Computed values

MgO (Fm-3m), interstitial Cu, charge +2, 1 unpaired electron / DFT (PBEsol) (remark: its small supercell probably lowers the symmetry; rough, as an atom is too loosely held to be harmonic; sensitive to a small gap between the defect's levels) / minimum principal value of the onsite force-constant tensor Φii of the copper atom: 11.0 eV/Å² / on-site force constant of Cu along the intermediate principal axis: 15.8 eV/Å² / on-site spring constant k_max of copper in the direction of greatest stiffness: 31.8 eV/Å²